- half-Heusler HoPdBi: r²SCAN with HSE06 band edges p-type pinning level above the valence band edge -1.59 eV, n-type doping limit below the CBM -0.75 eV
- orthorhombic GeS2 (space group Fdd2): r²SCAN+rVV10 with HSE06 band edges p-type pinning level above the valence band edge 0.40 eV
- monoclinic BaSi7N10 (space group Pc, no. 7): r²SCAN with HSE06 band edges (remark: only lower bounds) p-type pinning level above the valence band edge 0.22 eV, n-type doping limit below the CBM 0.60 eV
- BaSnS3 (space group Pnma): r²SCAN+rVV10 with HSE06 band edges p-type pinning level above the valence band edge 0.18 eV, n-type doping limit below the CBM -0.48 eV
- rhombohedral ordered In0.5Al0.5Sb (space group R3m, no. 160): r²SCAN+rVV10 with HSE06 band edges p-type pinning level above the valence band edge -0.67 eV, n-type doping limit below the CBM -0.10 eV
- triclinic C15H15NSe2 (space group P-1, no. 2): r²SCAN+rVV10 with HSE06 band edges p-type pinning level above the valence band edge 1.06 eV, n-type doping limit below the CBM 1.24 eV
- BaGe2 (space group Pnma): r²SCAN with HSE06 band edges p-type pinning level above the valence band edge -0.36 eV, n-type doping limit below the CBM -0.56 eV
- orthorhombic BaZn2O3 (space group Immm, no. 71): r²SCAN with HSE06 band edges p-type pinning level above the valence band edge 0.62 eV, n-type doping limit below the CBM 0.21 eV